Calculated properties

Crystal; Space group; System; Functional; Remark; Result
calcium mercury oxide (CaHgO2); R-3m; (11-20) surface, thickness t = 3.6 Å; DFT-HSE06; -; "mean distance to the nearest neighbour 2.005 Å; distance between the film's outermost nuclei 2.015 Å; shortest distance between two atoms 1.942 Å"
Sc3AsSeS; Imm2; -; PET-OMAD-S (machine-learned potential); -; bulk modulus 92 GPa
beryllium hafnium silicide (BeHfSi); P63/mmc; (11-20) surface, thickness t = 9.2 Å; DFT-r2SCAN; -; work function 4.6 eV
intermetallic V2Pd5; C2/c; (0 0 1) surface, thickness t = 10.4 Å; PET-OMat-S (machine-learned potential); -; surface energy 1.8 J/m²
MnCr2GeTe6; R3; Cr-site Pb (site 1 of 2), 1/6 substitution; DFT-HSE06; -; "net spin moment of the cell 24.39 μB; largest spin moment on one atom 4.055 μB"
CmCl3; P63/m; -; DFT-HSE06; -; theoretical band gap 5.4 eV
RuIrCuAl; P4mm; (110) surface, 10.1 Å film; DFT-r2SCAN; -; surface energy 2.2 J/m²
intermetallic Ti2CuAl3; P63/mmc; -; PET-OMat-S (machine-learned potential); -; "shear modulus (Hill average) 87.38 GPa; Young's modulus (Hill average) 210.0 GPa; elastic constant C11 242.2 GPa; elastic constant C12 50.97 GPa; elastic constant C13 58.52 GPa; elastic constant C33 235.0 GPa"
spinel MgV2O4; -; Mg-site Hf, 1/4 substitution; DFT-HSE06; not the ground state; "net spin moment of the cell 18 μB; largest spin moment on one atom 2.299 μB"
In4Al2NP5; Pm; Si substituting for P (site 4 of 5), 1 in 10; PET-OMat-S (machine-learned potential); -; substitution energy 1.9 eV
Y4ZnAl3; P4/mmm; (110) surface, 12.4 Å film; DFT (LDA); -; work function 3.1 eV
intermetallic Sr2MgIn7; P-4m2; neutral interstitial Ar, 30-site supercell; DFT-PBEsol; -; density of states within about 0.4 eV of the Fermi level 0.312 states/eV per atom